Calculated properties

Formula; Space group; Case; Functional; Remark; Substitution energy E_sub [eV]
Mg2Si; P-62m; Al-for-Si substitution (AlSi) (site 2 of 2), 1 of 18 replaced; DFT-LDA; doubtful: it includes the strain energy of another functional's geometry; 0.66
CuNb2O6; P-1; Au-for-Cu substitution (AuCu), 1 of 4 replaced; DFT (PBEsol); not the ground state; 1.16
Pt7In; Fm-3m; Ge substituting for In, 1 in 4; HSE06 hybrid DFT; -; 0.48
CaCuBN; P4/nmm; Pb-for-Ca substitution (PbCa), 1 of 8 replaced; DFT-LDA; doubtful: it includes the strain energy of another functional's geometry; 4.73
2H-NbSe2; P63/mmc; Te-for-Nb substitution (TeNb), 1 of 8 replaced; PET-OMAD-S (machine-learned potential); doubtful: it includes the strain energy of another functional's geometry; 4.08
ScTaGa; P4/nmm; Si-for-Ga substitution (SiGa), 1 of 8 replaced; MS1; doubtful: it includes the strain energy of another functional's geometry; -0.40
BiBr; P-1; Se substituting for Bi (site 3 of 4), 1 in 16; r2SCAN meta-GGA; doubtful: it includes the strain energy of another functional's geometry; 0.10
MgYPd2; P4/mmm; Ag-for-Mg substitution (AgMg), 1 of 8 replaced; r²SCAN+SOC; doubtful: it includes the strain energy of another functional's geometry; 0.72